C2H5 overlayer on CoAl(110) with both Al and Co exposed, simulation cell of 0.91 nm² in the surface plane; r2SCAN+rVV10//rev-vdW-DF2 (remark: not checked against measurements; the slab's lower magnetic state isn't used); average formation energy per adsorbate at a coverage of 7.7 nm⁻², relative to gas-phase CH4 and H2 1.51 eV; average formation energy per adsorbate at a coverage of 8.8 nm⁻², relative to gas-phase CH4 and H2 1.80 eV
OH overlayer on CoSi(100) with both Co and Si exposed, simulation cell of 1.17 nm² in the surface plane; r2SCAN+rVV10//rev-vdW-DF2 (remark: not checked against measurements; the surface itself rearranges; the slab's lower magnetic state isn't used); average formation energy per adsorbate at a coverage of 8.5 nm⁻², relative to gas-phase H2O and H2 -0.76 eV; average formation energy per adsorbate at a coverage of 13.7 nm⁻², relative to gas-phase H2O and H2 -0.55 eV
layer of adsorbed C5H7O2 on an Ir(211) slab, 1.09 nm² cell, acac: acetylacetonate; RPBE//rev-vdW-DF2 (remark: not checked against measurements); average formation energy per adsorbate at a coverage of 0.9 nm⁻², relative to gas-phase CH4, H2O and H2 5.29 eV; average formation energy per adsorbate at a coverage of 1.8 nm⁻², relative to gas-phase CH4, H2O and H2 5.41 eV; average formation energy per adsorbate at a coverage of 2.7 nm⁻², relative to gas-phase CH4, H2O and H2 5.97 eV; average formation energy per adsorbate at a coverage of 3.7 nm⁻², relative to gas-phase CH4, H2O and H2 6.91 eV
NH adlayer on the Si-terminated ZrSi2(021) surface (c < a < b), simulation cell of 0.92 nm² in the surface plane; rev-vdW-DF2 (remark: not checked against measurements; the surface itself rearranges); average formation energy per adsorbate at a coverage of 8.7 nm⁻², relative to gas-phase NH3 and H2 -0.62 eV; average formation energy per adsorbate at a coverage of 10.9 nm⁻², relative to gas-phase NH3 and H2 -0.58 eV; average formation energy per adsorbate at a coverage of 13.1 nm⁻², relative to gas-phase NH3 and H2 -0.48 eV
an adlayer of atomic N on Ni-terminated δ-Ni2Si(100) (axes b < a < c), 1.05 nm² cell; r2SCAN+rVV10//rev-vdW-DF2 (remark: not checked against measurements; the surface itself rearranges); mean formation energy per adsorbate at 5.7 per nm², against N2(g) 0.23 eV
atomic H adlayer on Mo/N-terminated β-Mo2N(001), simulation cell of 1.08 nm² in the surface plane; rev-vdW-DF2 (remark: not checked against measurements); mean formation energy per adsorbate at 0.9 per nm², against H2(g) -0.47 eV; mean formation energy per adsorbate at 3.7 per nm², against H2(g) -0.45 eV; mean formation energy per adsorbate at 5.6 per nm², against H2(g) -0.41 eV; mean formation energy per adsorbate at 7.4 per nm², against H2(g) -0.40 eV; mean formation energy per adsorbate at 11.1 per nm², against H2(g) -0.35 eV; mean formation energy per adsorbate at 13.0 per nm², against H2(g) -0.29 eV
Cp/Ru(10-11), simulation cell of 1.59 nm² in the surface plane; rev-vdW-DF2 (remark: not checked against measurements); average formation energy per adsorbate at a coverage of 0.6 nm⁻², relative to gas-phase CH4 and H2 3.24 eV; average formation energy per adsorbate at a coverage of 1.3 nm⁻², relative to gas-phase CH4 and H2 3.33 eV; average formation energy per adsorbate at a coverage of 1.9 nm⁻², relative to gas-phase CH4 and H2 3.44 eV; average formation energy per adsorbate at a coverage of 2.5 nm⁻², relative to gas-phase CH4 and H2 3.51 eV; average formation energy per adsorbate at a coverage of 3.2 nm⁻², relative to gas-phase CH4 and H2 3.73 eV; average formation energy per adsorbate at a coverage of 3.8 nm⁻², relative to gas-phase CH4 and H2 3.96 eV
CN overlayer on RhAl(110) with both Al and Rh exposed, simulation cell of 1.01 nm² in the surface plane; rev-vdW-DF2 (remark: not checked against measurements); average formation energy per adsorbate at a coverage of 1.0 nm⁻², relative to gas-phase CH4, NH3 and H2 2.22 eV; average formation energy per adsorbate at a coverage of 3.0 nm⁻², relative to gas-phase CH4, NH3 and H2 2.19 eV; average formation energy per adsorbate at a coverage of 4.0 nm⁻², relative to gas-phase CH4, NH3 and H2 2.20 eV; average formation energy per adsorbate at a coverage of 5.9 nm⁻², relative to gas-phase CH4, NH3 and H2 2.35 eV; average formation energy per adsorbate at a coverage of 7.9 nm⁻², relative to gas-phase CH4, NH3 and H2 2.55 eV; average formation energy per adsorbate at a coverage of 15.8 nm⁻², relative to gas-phase CH4, NH3 and H2 4.09 eV
an adlayer of atomic O on Si-terminated NiSi2(111), 1.15 nm² cell; optB88-vdW//rev-vdW-DF2 (remark: not checked against measurements; the surface itself rearranges; lies above a mixture of thinner and denser layers in rev-vdW-DF2); mean formation energy per adsorbate at 5.2 per nm², against O2(g) -2.79 eV; mean formation energy per adsorbate at 7.8 per nm², against O2(g) -2.97 eV
adsorbed acac layer on Ni/Si-terminated NiSi(111), 1.54 nm² cell, acac: acetylacetonate; r2SCAN+rVV10//rev-vdW-DF2 (remark: not checked against measurements); average formation energy per adsorbate at a coverage of 0.6 nm⁻², relative to gas-phase CH4, H2O and H2 3.40 eV; average formation energy per adsorbate at a coverage of 1.3 nm⁻², relative to gas-phase CH4, H2O and H2 3.30 eV; average formation energy per adsorbate at a coverage of 1.9 nm⁻², relative to gas-phase CH4, H2O and H2 3.41 eV; average formation energy per adsorbate at a coverage of 2.6 nm⁻², relative to gas-phase CH4, H2O and H2 3.54 eV
adlayer of TiCp on Al-terminated γ-TiAl(110), simulation cell of 1.83 nm² in the surface plane; rev-vdW-DF2 (remark: not checked against measurements; at best metastable in rev-vdW-DF2; a forced packing, past saturation); average formation energy per adsorbate with respect to solid Ti, CH4 gas and H2 gas, 4.9 adsorbates/nm² 4.75 eV
NH2 adsorbed on Ni(111), simulation cell of 0.85 nm² in the surface plane; rev-vdW-DF2 (remark: not checked against measurements); average formation energy per adsorbate at a coverage of 1.2 nm⁻², relative to gas-phase NH3 and H2 -0.42 eV; average formation energy per adsorbate at a coverage of 2.4 nm⁻², relative to gas-phase NH3 and H2 -0.40 eV; average formation energy per adsorbate at a coverage of 3.5 nm⁻², relative to gas-phase NH3 and H2 -0.37 eV; average formation energy per adsorbate at a coverage of 4.7 nm⁻², relative to gas-phase NH3 and H2 -0.33 eV; average formation energy per adsorbate at a coverage of 7.1 nm⁻², relative to gas-phase NH3 and H2 -0.27 eV; average formation energy per adsorbate at a coverage of 8.3 nm⁻², relative to gas-phase NH3 and H2 -0.26 eV
CH adsorbed on Mo(321), simulation cell of 1.11 nm² in the surface plane; RPBE//rev-vdW-DF2 (remark: the surface itself rearranges; at best metastable in rev-vdW-DF2); average formation energy per adsorbate at a coverage of 11.7 nm⁻², relative to gas-phase CH4 and H2 1.07 eV
an adlayer of CH3C on Si-terminated TiSi(210) (axes b < c < a), 0.97 nm² cell; optB88-vdW//rev-vdW-DF2 (remark: not checked against measurements; the surface itself rearranges); average formation energy per adsorbate at a coverage of 10.3 nm⁻², relative to gas-phase CH4 and H2 2.41 eV
an adlayer of CH3C on Si-terminated CoSi2(111), 1.12 nm² cell; r2SCAN+rVV10//rev-vdW-DF2 (remark: not checked against measurements; lies above a mixture of thinner and denser layers in rev-vdW-DF2); average formation energy per adsorbate at a coverage of 1.8 nm⁻², relative to gas-phase CH4 and H2 2.58 eV
NH2 overlayer on NiAl(110) with both Al and Ni exposed, simulation cell of 0.94 nm² in the surface plane; r2SCAN+rVV10//rev-vdW-DF2 (remark: not checked against measurements; the surface itself rearranges; at best metastable in rev-vdW-DF2; may be far too high, as forms that rebuild the surface were set aside); average formation energy per adsorbate at a coverage of 13.8 nm⁻², relative to gas-phase NH3 and H2 0.02 eV
SiF adlayer on the Si-terminated Mo3Si (110) facet, simulation cell of 1.35 nm² in the surface plane; RPBE//rev-vdW-DF2 (remark: not checked against measurements); average formation energy per adsorbate at a coverage of 0.7 nm⁻², relative to gas-phase HF, SiH4 and H2 -1.29 eV; average formation energy per adsorbate at a coverage of 3.0 nm⁻², relative to gas-phase HF, SiH4 and H2 -1.38 eV; average formation energy per adsorbate at a coverage of 5.9 nm⁻², relative to gas-phase HF, SiH4 and H2 -1.21 eV; average formation energy per adsorbate at a coverage of 8.9 nm⁻², relative to gas-phase HF, SiH4 and H2 -1.08 eV; average formation energy per adsorbate at a coverage of 11.8 nm⁻², relative to gas-phase HF, SiH4 and H2 -0.84 eV
an adlayer of Cp on Sc/Si-terminated ScSi(010) (axes c < a < b), 1.6 nm² cell; RPBE//rev-vdW-DF2 (remark: not checked against measurements; a forced packing, past saturation; lies above a mixture of thinner and denser layers in rev-vdW-DF2); average formation energy per adsorbate at a coverage of 5.0 nm⁻², relative to gas-phase CH4 and H2 6.77 eV
CH3C adlayer on the Al-terminated RuAl (100) facet, simulation cell of 1.07 nm² in the surface plane; optB88-vdW//rev-vdW-DF2 (remark: not checked against measurements); average formation energy per adsorbate at a coverage of 0.9 nm⁻², relative to gas-phase CH4 and H2 2.68 eV; average formation energy per adsorbate at a coverage of 2.8 nm⁻², relative to gas-phase CH4 and H2 2.65 eV; average formation energy per adsorbate at a coverage of 3.7 nm⁻², relative to gas-phase CH4 and H2 2.65 eV; average formation energy per adsorbate at a coverage of 4.7 nm⁻², relative to gas-phase CH4 and H2 2.64 eV; average formation energy per adsorbate at a coverage of 5.6 nm⁻², relative to gas-phase CH4 and H2 2.63 eV; average formation energy per adsorbate at a coverage of 6.5 nm⁻², relative to gas-phase CH4 and H2 2.65 eV
an adlayer of atomic C on Si-terminated C49-TiSi2(021) (axes a < c < b), 1.36 nm² cell; RPBE//rev-vdW-DF2 (remark: not checked against measurements; lies above a mixture of thinner and denser layers in rev-vdW-DF2); average formation energy per adsorbate at a coverage of 4.4 nm⁻², relative to gas-phase CH4 and H2 1.88 eV
adlayer of Cp on Si-terminated tetragonal MoSi2(112), simulation cell of 1.65 nm² in the surface plane; rev-vdW-DF2 (remark: not checked against measurements; the surface itself rearranges; a forced packing, past saturation); average formation energy per adsorbate at a coverage of 6.1 nm⁻², relative to gas-phase CH4 and H2 6.21 eV
chlorine adatom layer on the aluminum-terminated Al3Ta(110) surface, simulation cell of 1.4 nm² in the surface plane; optB88-vdW//rev-vdW-DF2 (remark: not checked against measurements; the surface itself rearranges); mean formation energy per adsorbate at 7.2 per nm², against Cl2(g) -2.34 eV; mean formation energy per adsorbate at 8.6 per nm², against Cl2(g) -2.30 eV; mean formation energy per adsorbate at 10.0 per nm², against Cl2(g) -2.21 eV
N(CH3)2 adlayer on the Si-terminated Mo5Si3 (110) facet, simulation cell of 1.01 nm² in the surface plane; r2SCAN+rVV10//rev-vdW-DF2 (remark: not checked against measurements); average formation energy per adsorbate at a coverage of 1.0 nm⁻², relative to gas-phase CH4, NH3 and H2 0.76 eV; average formation energy per adsorbate at a coverage of 2.0 nm⁻², relative to gas-phase CH4, NH3 and H2 0.97 eV; average formation energy per adsorbate at a coverage of 3.0 nm⁻², relative to gas-phase CH4, NH3 and H2 1.13 eV; average formation energy per adsorbate at a coverage of 4.0 nm⁻², relative to gas-phase CH4, NH3 and H2 1.21 eV; average formation energy per adsorbate at a coverage of 5.0 nm⁻², relative to gas-phase CH4, NH3 and H2 1.36 eV; average formation energy per adsorbate at a coverage of 6.0 nm⁻², relative to gas-phase CH4, NH3 and H2 1.73 eV
NH adlayer on the Si-terminated NbSi2 (10-12) facet, simulation cell of 1.53 nm² in the surface plane; r2SCAN+rVV10//rev-vdW-DF2 (remark: not checked against measurements; the surface itself rearranges); average formation energy per adsorbate at a coverage of 2.0 nm⁻², relative to gas-phase NH3 and H2 -1.02 eV; average formation energy per adsorbate at a coverage of 3.9 nm⁻², relative to gas-phase NH3 and H2 -0.90 eV; average formation energy per adsorbate at a coverage of 5.9 nm⁻², relative to gas-phase NH3 and H2 -0.74 eV; average formation energy per adsorbate at a coverage of 7.8 nm⁻², relative to gas-phase NH3 and H2 -0.68 eV; average formation energy per adsorbate at a coverage of 9.8 nm⁻², relative to gas-phase NH3 and H2 -0.65 eV; average formation energy per adsorbate at a coverage of 13.7 nm⁻², relative to gas-phase NH3 and H2 -0.56 eV